[DFT-r2SCAN] In-Ga-O in the amorphous phase (In:Ga at. ratio 2:1), O atom (bonded to 3 In at 2.07 to 2.24 Å), non-defective cell, melt-quench realization 8 (remark: such values missed their lab check; a learned potential made the glass): quadrupole coupling C_Q of ¹⁷O = -3.94 MHz, field-gradient asymmetry η = 0.41
[HSE06 on r2SCAN geometries] non-crystalline Ga2O3, O atom (bonded to 3 Ga at 1.82 to 2.13 Å), non-defective cell, melt-quench realization 8 (remark: such values missed their lab check; a learned potential made the glass): quadrupole coupling C_Q of ¹⁷O = 6.33 MHz
[DFT-r2SCAN] Ga-Zn-O in the amorphous phase (Ga:Zn at. ratio 1:1), O atom (bonded to 2 Ga and 1 Zn; 3.04 Å from the defect) at an O vacancy (charge +2; the missing O was bonded to 2 Ga and 1 Zn; nearest metals Ga at 2.0 Å, Ga at 2.4 Å, Zn at 2.7 Å, Ga at 3.5 Å and Ga at 3.7 Å) (remark: such values missed their lab check; a learned potential made the glass; the sign means little, as η is near 1): quadrupole coupling C_Q of ¹⁷O = 5.08 MHz, field-gradient asymmetry η = 0.95
[HSE06 on r2SCAN geometries] amorphous indium gallium zinc oxide with an atomic ratio of In:Ga:Zn = 1:4:1, O atom (bonded to 3 Ga at 1.81 to 1.97 Å), non-defective cell, melt-quench realization 8 (remark: such values missed their lab check; a learned potential made the glass): quadrupole coupling C_Q of ¹⁷O = 4.05 MHz
[DFT-r2SCAN] amorphous In-Zn oxide (In:Zn = 1:1), O atom (bonded to 2 In and 2 Zn; 2.98 Å from the defect) at an O vacancy (charge +2; the missing O was bonded to 2 In and 2 Zn; nearest metals In at 2.1 Å, In at 2.2 Å, Zn at 2.4 Å, Zn at 2.7 Å and Zn at 3.3 Å) (remark: such values missed their lab check; a learned potential made the glass): quadrupole coupling C_Q of ¹⁷O = 2.15 MHz, field-gradient asymmetry η = 0.79
[DFT-r2SCAN] amorphous In-Zn oxide (In:Zn = 1:2), O atom (bonded to 1 In and 3 Zn at 1.91 to 2.38 Å), defect-free, quenched sample 4 (remark: such values missed their lab check; a learned potential made the glass; the sign means little, as η is near 1): quadrupole coupling C_Q of ¹⁷O = 2.51 MHz, field-gradient asymmetry η = 0.92
[LAK on r2SCAN geometries] Ga-Zn-O in the amorphous phase (Ga:Zn at. ratio 1:2), O atom (bonded to 1 Ga and 3 Zn; to 1 Ga and 2 Zn without the defect; 3.48 Å from the defect) at an O vacancy holding one H (charge -1; as H on metal; the missing O was bonded to 3 Ga; nearest metals Ga at 1.5 Å, Ga at 1.9 Å, Ga at 2.0 Å, Zn at 2.5 Å and Zn at 3.4 Å) (remark: such values missed their lab check; a learned potential made the glass; it may ionize in a larger cell; metals trap two of the electrons, and in HSE06 such forms are almost never as stable as charge +1): quadrupole coupling C_Q of ¹⁷O = 2.35 MHz
[LAK on r2SCAN geometries] amorphous indium gallium zinc oxide with an atomic ratio of In:Ga:Zn = 5:1:3, O atom (bonded to 2 In and 2 Zn; 3.36 Å from the defect) at an O vacancy with one H 3.7 Å away (charge +1; as H on metal; the missing O was bonded to 3 In and 1 Zn; the metals nearest to the vacant site are Zn at 1.6 Å, In at 2.1 Å, In at 2.6 Å, Zn at 3.0 Å and In at 3.0 Å) (remark: such values missed their lab check; a learned potential made the glass): quadrupole coupling C_Q of ¹⁷O = 1.27 MHz
[HSE06 on r2SCAN geometries] amorphous indium gallium zinc oxide with an atomic ratio of In:Ga:Zn = 1:2:1, O atom (neighbours Ga at 1.88 Å (which has 4 O), Ga at 1.94 Å (5 O), Ga at 1.96 Å (4 O); 3.22 Å from the defect) at an O vacancy holding one H (charge +1; as H on metal; the missing O was bonded to 1 In and 2 Ga; nearest metals Ga at 1.8 Å, Ga at 2.2 Å, In at 3.3 Å, In at 3.4 Å and Ga at 3.5 Å) (remark: such values missed their lab check; a learned potential made the glass): quadrupole coupling C_Q of ¹⁷O = 5.98 MHz, field-gradient asymmetry η = 0.56
[DFT-r2SCAN] amorphous indium gallium zinc oxide with an atomic ratio of In:Ga:Zn = 1:3:6, O atom (bonded to 1 Ga and 2 Zn; 3.86 Å from the defect) at interstitial H (charge +1; as a hydroxyl; nearest metals Zn at 2.4 Å, Zn at 2.4 Å, Zn at 2.5 Å, Ga at 2.6 Å and Zn at 2.6 Å) (remark: such values missed their lab check; a learned potential made the glass): quadrupole coupling C_Q of ¹⁷O = 3.24 MHz, field-gradient asymmetry η = 0.76
[LAK on r2SCAN geometries] amorphous In-Ga-Zn oxide (In:Ga:Zn = 10:1:1), O atom (bonded to 3 In and 1 Zn; 3.32 Å from the defect) at an O vacancy holding one H (charge -1; as H on metal; the missing O was bonded to 4 In; nearest metals In at 2.0 Å, In at 2.4 Å, Zn at 2.6 Å, In at 2.8 Å and In at 2.8 Å) (remark: such values missed their lab check; a learned potential made the glass; it may ionize in a larger cell; metals trap two of the electrons, and in HSE06 such forms are almost never as stable as charge +1; includes a lasting rearrangement of the glass): quadrupole coupling C_Q of ¹⁷O = 0.89 MHz
[HSE06 on r2SCAN geometries] amorphous indium gallium zinc oxide with an atomic ratio of In:Ga:Zn = 5:1:6, O atom (bonded to 2 In and 2 Zn; 2.94 Å from the defect) at interstitial H (charge -1; as H on metal; nearest metals Zn at 1.6 Å, In at 2.6 Å, Zn at 2.7 Å, Ga at 3.1 Å and Zn at 3.1 Å) (remark: such values missed their lab check; a learned potential made the glass; usually not the lowest form at this charge; includes a lasting rearrangement of the glass): quadrupole coupling C_Q of ¹⁷O = 2.97 MHz
[DFT-r2SCAN] amorphous In-Ga oxide (In:Ga = 1:1), O atom (bonded to 4 In; 3.61 Å from the defect) at an O vacancy with one H 4.3 Å away (charge -1; as H on metal; the missing O was bonded to 1 In and 2 Ga; the metals nearest to the vacant site are Ga at 1.6 Å, Ga at 1.7 Å, In at 1.8 Å, Ga at 2.7 Å and Ga at 4.2 Å) (remark: such values missed their lab check; a learned potential made the glass; metals trap two of the electrons, and in HSE06 such forms are almost never as stable as charge +1): quadrupole coupling C_Q of ¹⁷O = -0.91 MHz, field-gradient asymmetry η = 0.84
[HSE06 on r2SCAN geometries] amorphous In-Ga-Zn oxide (In:Ga:Zn = 2:1:3), O atom (neighbours Ga at 1.85 Å (which has 4 O), Zn at 2.08 Å (4 O), Zn at 2.15 Å (4 O), In at 2.17 Å (6 O); 2.29 Å from the defect) at an O vacancy holding one H (charge +1; as H on metal; the missing O was bonded to 1 Ga and 2 Zn; nearest metals Ga at 1.8 Å, Zn at 1.9 Å, Zn at 2.1 Å, Zn at 2.9 Å and Ga at 3.3 Å) (remark: such values missed their lab check; a learned potential made the glass; the sign means little, as η is near 1): quadrupole coupling C_Q of ¹⁷O = 3.13 MHz, field-gradient asymmetry η = 0.88
[HSE06 on r2SCAN geometries] Ga-Zn-O in the amorphous phase (Ga:Zn at. ratio 5:1), O atom (bonded to 2 Ga and 2 Zn; 2.51 Å from the defect) at interstitial H (charge +1; as a hydroxyl; nearest metals Ga at 2.3 Å, Ga at 2.4 Å, Ga at 2.6 Å, Zn at 2.6 Å and Ga at 3.1 Å) (remark: such values missed their lab check; a learned potential made the glass): quadrupole coupling C_Q of ¹⁷O = -3.51 MHz
[HSE06 on r2SCAN geometries] Ga-Zn-O in the amorphous phase (Ga:Zn at. ratio 2:1), O atom (bonded to 2 Ga and 1 Zn at 1.81 to 1.99 Å), non-defective cell, melt-quench realization 4 (remark: such values missed their lab check; a learned potential made the glass): quadrupole coupling C_Q of ¹⁷O = 5.21 MHz
[LAK on r2SCAN geometries] amorphous indium gallium zinc oxide with an atomic ratio of In:Ga:Zn = 3:1:1, O atom (bonded to 1 In, 1 Ga and 1 Zn; 3.38 Å from the defect) at an O vacancy holding one H (charge -1; as H on metal; the missing O was bonded to 2 In and 1 Ga; nearest metals In at 2.0 Å, Ga at 2.2 Å, In at 2.3 Å, In at 3.4 Å and Ga at 3.6 Å) (remark: such values missed their lab check; a learned potential made the glass; metals trap two of the electrons, and in HSE06 such forms are almost never as stable as charge +1): quadrupole coupling C_Q of ¹⁷O = 4.91 MHz
[HSE06 on r2SCAN geometries] In-Ga-O in the amorphous phase (In:Ga at. ratio 3:1), O atom (bonded to 3 In; 3.26 Å from the defect) at interstitial H (charge -1; as a hydroxyl; nearest metals In at 2.5 Å, In at 2.6 Å, In at 2.8 Å, In at 3.0 Å and In at 3.3 Å) (remark: such values missed their lab check; a learned potential made the glass; it may ionize in a larger cell; metals trap two of the electrons, and in HSE06 such forms are almost never as stable as charge +1): quadrupole coupling C_Q of ¹⁷O = 3.77 MHz
[DFT-r2SCAN] amorphous In-Ga-Zn oxide (In:Ga:Zn = 3:2:1), O atom (bonded to 3 In and 1 Zn; 3.63 Å from the defect) at an O vacancy (charge +2; the missing O was bonded to 3 In; nearest metals In at 2.0 Å, In at 2.3 Å, In at 2.4 Å, Ga at 3.1 Å and Ga at 3.4 Å) (remark: such values missed their lab check; a learned potential made the glass): quadrupole coupling C_Q of ¹⁷O = -3.40 MHz, field-gradient asymmetry η = 0.66
[HSE06 on r2SCAN geometries] amorphous InGaZnO4 of low density (5.53 g/cm³), O atom (bonded to 1 Ga and 2 Zn; 3.79 Å from the defect) at interstitial H (charge -1; as H on metal; nearest metals Ga at 1.5 Å, Ga at 2.7 Å, Ga at 2.8 Å, Ga at 3.2 Å and Zn at 3.3 Å) (remark: such values missed their lab check; a learned potential made the glass; usually not the lowest form at this charge; includes a lasting rearrangement of the glass): quadrupole coupling C_Q of ¹⁷O = 5.32 MHz
[HSE06 on r2SCAN geometries] amorphous In-Ga-Zn oxide (In:Ga:Zn = 1:1:2), O atom (neighbours Zn at 1.92 Å (which has 3 O), Ga at 1.93 Å (4 O), Zn at 2.11 Å (5 O), In at 2.17 Å (6 O); 2.55 Å from the defect) at an O vacancy holding one H (charge -1; as H on metal; the missing O was bonded to 1 In, 1 Ga and 2 Zn; nearest metals In at 1.7 Å, Zn at 2.1 Å, Zn at 2.2 Å, Ga at 2.6 Å and Ga at 3.5 Å) (remark: such values missed their lab check; a learned potential made the glass; metals trap two of the electrons, and in HSE06 such forms are almost never as stable as charge +1; the sign means little, as η is near 1): quadrupole coupling C_Q of ¹⁷O = -1.90 MHz, field-gradient asymmetry η = 0.94
[DFT-r2SCAN] amorphous indium gallium zinc oxide with an atomic ratio of In:Ga:Zn = 4:1:1, O atom (bonded to 4 In; 2.90 Å from the defect) at an O vacancy with one H 2.9 Å away (charge -1; as H on metal; the missing O was bonded to 3 In and 1 Zn; the metals nearest to the vacant site are In at 1.9 Å, In at 2.1 Å, Zn at 2.2 Å, In at 2.2 Å and In at 3.6 Å) (remark: such values missed their lab check; a learned potential made the glass; it may ionize in a larger cell; metals trap two of the electrons, and in HSE06 such forms are almost never as stable as charge +1): quadrupole coupling C_Q of ¹⁷O = 1.02 MHz, field-gradient asymmetry η = 0.28
[DFT-r2SCAN] amorphous indium gallium zinc oxide with an atomic ratio of In:Ga:Zn = 2:3:1, O atom (bonded to 1 In and 2 Ga; 3.92 Å from the defect) at interstitial H (charge -1; as H on metal; nearest metals In at 1.9 Å, In at 1.9 Å, In at 2.8 Å, Ga at 3.0 Å and Ga at 3.1 Å) (remark: such values missed their lab check; a learned potential made the glass; usually not the lowest form at this charge; includes a lasting rearrangement of the glass): quadrupole coupling C_Q of ¹⁷O = 5.61 MHz, field-gradient asymmetry η = 0.07
[HSE06 on r2SCAN geometries] Ga-Zn-O in the amorphous phase (Ga:Zn at. ratio 1:5), O atom (bonded to 4 Zn; 3.97 Å from the defect) at an O vacancy (charge 0; the missing O was bonded to 4 Zn; nearest metals Zn at 1.3 Å, Zn at 1.7 Å, Zn at 1.8 Å, Zn at 2.9 Å and Zn at 3.5 Å) (remark: such values missed their lab check; a learned potential made the glass): quadrupole coupling C_Q of ¹⁷O = -2.40 MHz